Computed values

With DFT (PBE), we obtain for the (110) surface of TiNbSi4 (F222) (4.1 Å film) (remark: doubtful) a density of states within about 0.2 eV of the Fermi level of 0.778 states/eV per atom.
Calculations on Ag₂Cu₂Al (R3m, #160) with DFT (PBE) yield a density of states within about 0.2 eV of the Fermi level of 0.289 states/eV per atom.
With DFT (PBE), we obtain for the (001) surface of marcasite LiO2 (Pnnm) (3.9 Å film) a density of states within about 0.2 eV of the Fermi level of 0.591 states/eV per atom.
With DFT-LDA, we obtain for HfTiGe₂Si₂ (F222, #22) a density of states within about 0.2 eV of the Fermi level of 0.342 states/eV per atom.
Calculations on KNi₂Se₂(101) (I4/mmm, #139) (3.7 Å film) with DFT (PBEsol) yield a density of states within about 0.2 eV of the Fermi level of 0.811 states/eV per atom.
With DFT (PBEsol), we obtain for RhPb2 (I4/mcm) a density of states within about 0.2 eV of the Fermi level of 0.542 states/eV per atom.
With DFT (PBEsol), we obtain for a (11-20)-cut slab of bismuth (about 12 Å thick, with In for the outermost Bi) a density of states within about 0.2 eV of the Fermi level of 0.597 states/eV per atom.
With DFT-LDA, we obtain for PdNiSi2 (Pmn21) a density of states within about 0.2 eV of the Fermi level of 0.307 states/eV per atom.
With DFT-LDA, we obtain for a (001)-cut slab of silver (about 12 Å thick) a density of states within about 0.2 eV of the Fermi level of 0.253 states/eV per atom.
Calculations on PtPdGeSi(110) (Pmc2₁, #26) (9.3 Å film) with vdW-DF-C09 yield a density of states within about 0.2 eV of the Fermi level of 0.354 states/eV per atom.
With DFT (r2SCAN), we obtain for NbMo₂ (Fmmm, #69) a density of states within about 0.2 eV of the Fermi level of 0.485 states/eV per atom and a mean Fermi velocity of 8.444 10⁵ m/s.
With DFT (PBE), we obtain for NaCl-type indium phosphide(001) (8.3 Å film) a density of states within about 0.2 eV of the Fermi level of 0.594 states/eV per atom.
With revPBE+D3(BJ), we obtain for ordered Sn₀.₂₅Ge₀.₇₅ (R3m, #160) a density of states within about 0.2 eV of the Fermi level of 0.071 states/eV per atom.
Calculations on a (001)-cut slab of Fe₃Ni₂ (about 13 Å thick ({100} on the underlying tetragonal axes), with Pt for the outermost Ni) with r²SCAN+rVV10 yield a density of states within about 0.2 eV of the Fermi level of 0.602 states/eV per atom, a spin polarisation near the Fermi level of -49.51 % and a largest spin moment on one atom of 3.044 μB.
Calculations on PdNi(10-10) (R-3m, #166) (6.2 Å film) with DFT (PBE) yield a density of states within about 0.2 eV of the Fermi level of 1.583 states/eV per atom, a spin polarisation near the Fermi level of -74.77 % and a largest spin moment on one atom of 0.876 μB.
Calculations on ordered NiGe₀.₅Si₀.₅(100) (P2₁, #4) (4.5 Å film) with DFT (r2SCAN) yield a density of states within about 0.2 eV of the Fermi level of 0.382 states/eV per atom.